With r2SCAN molecular dynamics, we obtain for one impact of a neutral 25 eV Ar atom on bare amorphous InGaZnO4 (incident along the surface normal, impact point 0.1 Å from the centre of the widest gap among the topmost atoms, path 1.13 Å from O at 1.8 Å below the top and 1.83 Å from Zn at 2.4 Å below the top, substrate at 0 K, depths relative to the highest host atom, positive downward) (remark: one trajectory, not a mean; a learned potential made the glass) a r(projectile–nearest atom) at t = 43.9 fs of 1.96 Å, a r(projectile–nearest atom) at t = 53 fs of 2.27 Å, a r(projectile–nearest atom) at t = 74.9 fs of 1.89 Å, a r(projectile–nearest atom) at t = 110.2 fs of 2.73 Å, a r(projectile–nearest atom) at t = 193.8 fs of 3.01 Å and a r(projectile–nearest atom) at t = 298 fs of 3.28 Å. With r2SCAN molecular dynamics, we obtain for one impact of a neutral 50 eV Ar atom on (101) face of low-cristobalite SiO2 carrying 4.9 F atoms per nm² (θ = 0°, impact point 0.1 Å from the uppermost Si atom, impact parameter 0.72 Å to an F at +1.3 Å and 0.10 Å to an Si at −0.1 Å relative to the top, Ts = 0 K, depth positive below the highest host atom, negative above) (remark: one trajectory, not a mean) a r(projectile–nearest atom) at t = 26.2 fs of 1.76 Å, a r(projectile–nearest atom) at t = 37.8 fs of 1.89 Å, a r(projectile–nearest atom) at t = 65.9 fs of 3.02 Å, a r(projectile–nearest atom) at t = 94.2 fs of 2.41 Å, a r(projectile–nearest atom) at t = 140.2 fs of 3.32 Å and a r(projectile–nearest atom) at t = 168.9 fs of 3.73 Å.